- CsDyS2 (space group P63/mmc): the study of doping limits (r2SCAN+rVV10, against HSE06's band edges) p-type dopability limit above the valence band edge -0.25 eV, E_CBM − E_pin for n-type doping -0.97 eV, larger of the n-type and p-type doping limits -0.25 eV
- monoclinic HgCdP4 (space group P21/c): the study of doping limits (r2SCAN+rVV10, against HSE06's band edges) p-type dopability limit above the valence band edge -0.76 eV
- rhombohedral Sn2W3O8 (space group R3m): the study of doping limits (r2SCAN+rVV10, against HSE06's band edges) p-type dopability limit above the valence band edge 0.07 eV, E_CBM − E_pin for n-type doping 0.15 eV, lower of the n-type and p-type doping limits 0.07 eV
- TlCl (space group Pm-3m): the study of doping limits (r2SCAN+rVV10, against HSE06's band edges) p-type dopability limit above the valence band edge 0.01 eV, E_CBM − E_pin for n-type doping 0.23 eV
- rhombohedral SrZnAsF (space group R-3m): the study of doping limits (r2SCAN+rVV10, against HSE06's band edges) p-type dopability limit above the valence band edge -0.78 eV, E_CBM − E_pin for n-type doping 0.94 eV
- triclinic YSiTe3 (space group P-1): the study of doping limits (r2SCAN+rVV10, against HSE06's band edges) p-type dopability limit above the valence band edge -0.07 eV, E_CBM − E_pin for n-type doping 0.05 eV, lower of the n-type and p-type doping limits -0.07 eV
- orthorhombic CdIn3GeN5 (space group C2221): the study of doping limits (r2SCAN, against HSE06's band edges) p-type dopability limit above the valence band edge 2.05 eV, E_CBM − E_pin for n-type doping -1.86 eV
- KCuSe (space group P63/mmc): the study of doping limits (r2SCAN, against HSE06's band edges) p-type dopability limit above the valence band edge -1.26 eV, E_CBM − E_pin for n-type doping 0.88 eV
- monoclinic Cu15Sc7Ir8O30 (space group C2/m): the study of doping limits (r2SCAN, against HSE06's band edges) p-type dopability limit above the valence band edge -0.87 eV, E_CBM − E_pin for n-type doping 2.57 eV
- NaCl-type baria: the study of doping limits (r2SCAN, against HSE06's band edges) p-type dopability limit above the valence band edge 0.24 eV, E_CBM − E_pin for n-type doping -0.81 eV
- CuAl5S8 thiospinel: the study of doping limits (r2SCAN+rVV10, against HSE06's band edges) p-type dopability limit above the valence band edge 0.31 eV, E_CBM − E_pin for n-type doping 0.49 eV, lower of the n-type and p-type doping limits 0.31 eV
- beta-gallium monoselenide (space group P63/mmc): the study of doping limits (r2SCAN+rVV10, against HSE06's band edges) p-type dopability limit above the valence band edge -0.80 eV
- monoclinic CsAlSe2 (space group C2/c): the study of doping limits (r2SCAN, against HSE06's band edges) p-type dopability limit above the valence band edge -0.42 eV, E_CBM − E_pin for n-type doping 0.36 eV
- monoclinic OsSbP (space group P21/c): the study of doping limits (r2SCAN, against HSE06's band edges) p-type dopability limit above the valence band edge -0.40 eV, E_CBM − E_pin for n-type doping -0.14 eV
- tetragonal Ca2CuAlO4 (space group P4/mmm): the study of doping limits (r2SCAN, against HSE06's band edges) p-type dopability limit above the valence band edge 0.65 eV
- Be2C (space group Fm-3m): the study of doping limits (r2SCAN+rVV10, against HSE06's band edges) p-type dopability limit above the valence band edge -0.77 eV, E_CBM − E_pin for n-type doping 0.35 eV
- B1 magnesium monosulfide: the study of doping limits (r2SCAN, against HSE06's band edges) p-type dopability limit above the valence band edge 0.02 eV, E_CBM − E_pin for n-type doping 0.10 eV
- tetragonal Sr2Cu2ZnO2Te2 (space group I4/mmm): the study of doping limits (r2SCAN, against HSE06's band edges) p-type dopability limit above the valence band edge -0.34 eV, E_CBM − E_pin for n-type doping 1.17 eV
- hexagonal KNbSe2 (space group P63/mmc): the study of doping limits (r2SCAN+rVV10, against HSE06's band edges) p-type dopability limit above the valence band edge -2.09 eV, E_CBM − E_pin for n-type doping 1.51 eV
- orthorhombic InAl3N4 (space group Pmn21): the study of doping limits (r2SCAN, against HSE06's band edges) p-type dopability limit above the valence band edge 0.20 eV, E_CBM − E_pin for n-type doping -0.51 eV, larger of the n-type and p-type doping limits 0.20 eV
- zinc-blende magnesium telluride: the study of doping limits (r2SCAN, against HSE06's band edges) p-type dopability limit above the valence band edge 0.26 eV, E_CBM − E_pin for n-type doping -0.12 eV
- defect chalcopyrite zinc selenogallate (space group I-4): the study of doping limits (r2SCAN+rVV10, against HSE06's band edges) p-type dopability limit above the valence band edge 0.64 eV, E_CBM − E_pin for n-type doping 0.52 eV, lower of the n-type and p-type doping limits 0.52 eV
- orthorhombic In2Ga3AlAs6 (space group Pmn21): the study of doping limits (r2SCAN+rVV10, against HSE06's band edges) p-type dopability limit above the valence band edge -0.85 eV, E_CBM − E_pin for n-type doping -0.39 eV
- monoclinic NaAu3Zr2O6 (space group C2/m): the study of doping limits (r2SCAN, against HSE06's band edges) p-type dopability limit above the valence band edge -0.39 eV, E_CBM − E_pin for n-type doping 2.09 eV
- PbSb2O6 (space group P-31m): the study of doping limits (r2SCAN, against HSE06's band edges) p-type dopability limit above the valence band edge 0.10 eV, E_CBM − E_pin for n-type doping -0.30 eV
- tetragonal germanium disulphide (GeS2) (space group P42/nmc): the study of doping limits (r2SCAN+rVV10, against HSE06's band edges) p-type dopability limit above the valence band edge -0.78 eV, E_CBM − E_pin for n-type doping -0.33 eV, larger of the n-type and p-type doping limits -0.33 eV
- Ca12HgO13 (space group I4/m): the study of doping limits (r2SCAN, against HSE06's band edges) p-type dopability limit above the valence band edge 0.05 eV, E_CBM − E_pin for n-type doping 0.95 eV
- orthorhombic NaGe2N3 (space group Cmc21): the study of doping limits (r2SCAN, against HSE06's band edges) p-type dopability limit above the valence band edge 0.97 eV, E_CBM − E_pin for n-type doping -0.24 eV
- trigonal SrMg2P2 (space group P-3m1): the study of doping limits (r2SCAN, against HSE06's band edges) p-type dopability limit above the valence band edge -0.01 eV, E_CBM − E_pin for n-type doping -0.54 eV, larger of the n-type and p-type doping limits -0.01 eV
- monoclinic SbO2F (space group C2/c): the study of doping limits (r2SCAN, against HSE06's band edges) p-type dopability limit above the valence band edge 2.03 eV, E_CBM − E_pin for n-type doping 0.56 eV
- trigonal KSr2NF2 (space group P-3m1): the study of doping limits (r2SCAN, against HSE06's band edges) p-type dopability limit above the valence band edge 0.87 eV, E_CBM − E_pin for n-type doping 0.71 eV, lower of the n-type and p-type doping limits 0.71 eV
- rhombohedral GaSiTe (space group R-3m): the study of doping limits (r2SCAN+rVV10, against HSE06's band edges) p-type dopability limit above the valence band edge -0.80 eV, E_CBM − E_pin for n-type doping 0.19 eV